First-principles data

| Compound | Symmetry | System | Theory | Result |
|---|---|---|---|---|
| B1 Br1 Cl4 Sc4 (010) | C2/m | t_film = 7.1 Å | vdW-DF3-opt2 | density of states within about 0.2 eV of the Fermi energy 0.647 states/eV per atom |
| Cu1 Fe4 Rh5 (101) | P4/mmm | t_film = 11.7 Å | r²SCAN | density of states within about 0.2 eV of the Fermi energy 0.441 states/eV per atom; near-EF spin polarization -47.58 %; highest spin moment of any atom 3.514 μB |
| Ta1 W1 (311) | Fd3̄m | t_film = 5.8 Å | HSE06 | density of states within about 0.2 eV of the Fermi energy 0.737 states/eV per atom |
| Cu1 Ni2 Y1 | R3̄m | - | PBEsol | density of states within about 0.2 eV of the Fermi energy 0.522 states/eV per atom; average Fermi velocity 4.537 10⁵ m/s |
| Co3 Mn3 Si2 | R3m | - | HSE03 | density of states within about 0.2 eV of the Fermi energy 0.158 states/eV per atom; near-EF spin polarization 77.57 %; highest spin moment of any atom 3.688 μB |
| Rh3 W1 (101̄1) | P6₃/mmc | t_film = 12.7 Å | r²SCAN+SOC | density of states within about 0.2 eV of the Fermi energy 0.911 states/eV per atom |
| Co3 Pt1 Rh1 | - | (112̄0) surface slab, ca. 8 Å thick, outermost rhodium exchanged for iridium | PBEsol | density of states within about 0.2 eV of the Fermi energy 1.280 states/eV per atom; near-EF spin polarization -30.66 %; highest spin moment of any atom 1.976 μB |
| MgYAl4 | - | (100) film, about 9 Å thick ({11-20} on the underlying hexagonal axes), with Cd for the outermost Mg | BLYP | density of states within about 0.2 eV of the Fermi energy 0.477 states/eV per atom |
| As1 Ga3 N1 Sb1 (100) | Imm2 | t_film = 3.7 Å | PBEsol | density of states within about 0.2 eV of the Fermi energy 0.147 states/eV per atom |
| Ag1 Au8 Zn6 (101̄1) | R3̄ | t_film = 11.9 Å | HSE06 | density of states within about 0.2 eV of the Fermi energy 0.239 states/eV per atom |
| Ge1 Mn1 Ni4 | - | (100) surface slab, roughly 11 angstroms thick, using the ordered phase's crystallographic axes | r²SCAN | density of states within about 0.2 eV of the Fermi energy 0.683 states/eV per atom; near-EF spin polarization -34.39 %; highest spin moment of any atom 3.558 μB |
| Sb1 Ti3 (101) | I4/mcm | t_film = 9.3 Å | r²SCAN | density of states within about 0.2 eV of the Fermi energy 0.971 states/eV per atom |
| Ni1 P1 S1 (001) | P2₁/c | t_film = 10.9 Å | HISS | density of states within about 0.2 eV of the Fermi energy 0.237 states/eV per atom |
| Ta5Au | Cmmm | (100) surface, 5.1 Å film | r²SCAN+SOC | density of states within about 0.2 eV of the Fermi energy 0.999 states/eV per atom |
| MgRuGa | I4mm | (110) surface, 13.5 Å film | PBEsol | density of states within about 0.2 eV of the Fermi energy 0.601 states/eV per atom |
| Ag2 Ca1 Ga1 S4 | I4̄2m | - | HISS | density of states within about 0.2 eV of the Fermi energy 0.232 states/eV per atom |